Calculated properties

| compound | symmetry | functional | result |
|---|---|---|---|
| CaFeV(P2O7)2 | P1 | r²SCAN+U shifted to the HSE06 gap | n∞ 1.68; electronic dielectric constant 2.82; index of refraction n for 589 nm light 1.71; optical anisotropy Δn in the long-wavelength limit 0.043; 589 nm birefringence 0.051; Abbe number 21 |
| RbH2SBr | Pmma, No. 51 | HSE06 | computed direct band gap 5.33 eV; computed energy gap including spin-orbit interaction 5.26 eV |
| Co2RuGa4 | I4/mmm, No. 139 | r²SCAN | average Bader volume per Co atom 12.9 Å^3; average Bader volume per Ru atom 17.0 Å^3; average Bader volume per Ga atom 13.3 Å^3 |
| BaSrGeSe4 | P21/m, No. 11 | HSE06 | computed direct band gap 2.49 eV; computed energy gap including spin-orbit interaction 2.41 eV |